Calculated properties

crystal & case & theory & remark & ΔE_f (vs. H2(g)) [eV] \\
\hline
H adatom on Ir(211) at an hfac precoverage of 2.2×10¹⁴ cm⁻² & 1.82 nm² cell, hfac: hexafluoroacetylacetonate & r2SCAN+rVV10//rev-vdW-DF2 & the same calculation in rev-vdW-DF2 missed its lab check on clean surfaces & -0.73 \\